Calculated properties

orthorhombic BrCa₃ClIP (Pmmm, No. 47); PBEsol+D3(BJ) (remark: doubtful: the cell and its end members may not have kept one structure); E_mix (ref. Ca₃PClBr₂ and Ca₃PClI₂, both P4/mmm): 4.079 meV per atom